DFT results

1. isolated Co adatom on Al(111) with 25% Ge in the top layer: r²SCAN+rVV10 (remark: not checked against measurements; the adatom is metastable, as it's lower once it enters or rearranges the surface; functionals disagree on its spin; the added element's arrangement is assumed) E<sub>d</sub> (hopping, easiest direction) 0.247 eV, surface exchange barrier 0.039 eV
2. vanadium adatom on copper (100): RPBE (remark: the same calculation in r2SCAN+rVV10 missed its lab check on barriers) E<sub>d</sub> (hopping, easiest direction) 0.452 eV, surface exchange barrier 0.714 eV
3. isolated Re atom on pristine Pnma-NiSi(010) (b < a, c): rev-vdW-DF2 (remark: the same calculation in r2SCAN+rVV10 missed its lab check on barriers; probably depends on the cell's size; the thin slab distorts; the surface is metastable, as it has a lower form) E<sub>d</sub> (hopping, easiest direction) 2.523 eV
4. single Ti atom adsorbed on clean GaAs(110): r²SCAN+rVV10 (remark: this method missed its lab check on barriers; the adatom is metastable, as it's lower once it enters or rearranges the surface; it may sink or react before it hops; it lies within the top layers, so is no ordinary adatom; functionals disagree on its spin) E<sub>d</sub> (hopping, easiest direction) 0.751 eV, hopping diffusion barrier along the second easiest direction 1.172 eV
5. one adsorbed W atom on an Pd(100) substrate: r²SCAN+rVV10 (remark: this method missed its lab check on barriers; the adatom is metastable, as it's lower once it enters or rearranges the surface; the slab's magnetism may be an artefact) E<sub>d</sub> (hopping, easiest direction) 2.191 eV, surface exchange barrier 0.000 eV
6. a single Mo adatom on Au(111) under 1.5% of biaxial tension: PBEsol (remark: not checked against measurements) E<sub>d</sub> (hopping, easiest direction) 0.067 eV, surface exchange barrier 0.487 eV
7. isolated Ru adatom on Ag(111) under 3% biaxial tensile strain: RPBE (remark: not checked against measurements) E<sub>d</sub> (hopping, easiest direction) 0.020 eV
8. one adsorbed Fe atom on an Mg(0001) substrate: PBEsol (remark: the same calculation in r2SCAN+rVV10 missed its lab check on barriers) E<sub>d</sub> (hopping, easiest direction) 0.061 eV
9. a single Au adatom on Nb(110): PBEsol (remark: the same calculation in r2SCAN+rVV10 missed its lab check on barriers) E<sub>d</sub> (hopping, easiest direction) 0.355 eV
10. isolated Al adatom on Ta(110) under 1.5% biaxial tensile strain: PBEsol (remark: not checked against measurements) E<sub>d</sub> (hopping, easiest direction) 0.455 eV
11. a single Cr adatom on Si(100)-(2×1), with one H on each dimer atom: PBEsol (remark: the same calculation in r2SCAN+rVV10 missed its lab check on barriers; the adatom is metastable, as it's lower once it enters or rearranges the surface; it lies within the top layers, so is no ordinary adatom; assumes that the spin changes freely along the path) E<sub>d</sub> (hopping, easiest direction) 0.797 eV
12. single Cr adatom on a WSe<sub>2</sub> monolayer: rev-vdW-DF2 (remark: the same calculation in r2SCAN+rVV10 missed its lab check on barriers; a closer site of lower spin may have been missed) E<sub>d</sub> (hopping, easiest direction) 0.148 eV
13. single Nb atom adsorbed on clean InAs(110): PBEsol (remark: the same calculation in r2SCAN+rVV10 missed its lab check on barriers; the adatom is metastable, as it's lower once it enters or rearranges the surface; it may sink or react before it hops; it lies within the top layers, so is no ordinary adatom; functionals disagree on its spin) E<sub>d</sub> (hopping, easiest direction) 0.877 eV
14. adsorbed Au monomer on compressively strained Mo(110) (3%, biaxial): RPBE (remark: not checked against measurements) E<sub>d</sub> (hopping, easiest direction) 0.170 eV
15. Pt adatom on a pseudomorphic monolayer of Cu on Pt(111): r²SCAN+rVV10 (remark: not checked against measurements; the program warned about an electronic state; the added element's arrangement is assumed) E<sub>d</sub> (hopping, easiest direction) 0.134 eV, surface exchange barrier 0.259 eV
16. one adsorbed Mg atom on an Rh(100) substrate: PBEsol (remark: the same calculation in r2SCAN+rVV10 missed its lab check on barriers) E<sub>d</sub> (hopping, easiest direction) 0.524 eV
17. a single Sn adatom on monolayer 1T-ZrS2: PBEsol (remark: the same calculation in r2SCAN+rVV10 missed its lab check on barriers) E<sub>d</sub> (hopping, easiest direction) 0.459 eV
18. single Y atom adsorbed on clean InP(110): HSE06//r²SCAN+rVV10 (remark: the same calculation in r2SCAN+rVV10 missed its lab check on barriers; the adatom is metastable, as it's lower once it enters or rearranges the surface; it may sink or react before it hops; it lies within the top layers, so is no ordinary adatom) E<sub>d</sub> (hopping, easiest direction) 0.839 eV, hopping diffusion barrier along the second easiest direction 1.468 eV
19. one W atom adsorbed on two Rh monolayers grown pseudomorphically on Ir(111): r²SCAN+rVV10 (remark: not checked against measurements; the slab's magnetism may be an artefact; the added element's arrangement is assumed) E<sub>d</sub> (hopping, easiest direction) 0.525 eV
20. isolated Au adatom on W(110) under 3% biaxial tensile strain: RPBE (remark: not checked against measurements) E<sub>d</sub> (hopping, easiest direction) 0.189 eV
21. one adsorbed Rh atom on an Zn(0001) substrate: RPBE (remark: the same calculation in r2SCAN+rVV10 missed its lab check on barriers; the adatom is partly embedded, or the surface buckles under it) E<sub>d</sub> (hopping, easiest direction) 0.476 eV
22. isolated Ag adatom on Ti(0001) under 3% biaxial tensile strain: r²SCAN+rVV10 (remark: not checked against measurements) E<sub>d</sub> (hopping, easiest direction) 0.057 eV
23. single S atom adsorbed on clean TiC(100): r²SCAN+rVV10 (remark: this method missed its lab check on barriers) E<sub>d</sub> (hopping, easiest direction) 0.822 eV
24. adsorbed Nb monomer on TiN(111) precovered with one monolayer of O in the positions of the next N atoms: r²SCAN+rVV10 (remark: this method missed its lab check on barriers; an idealized termination) E<sub>d</sub> (hopping, easiest direction) 1.371 eV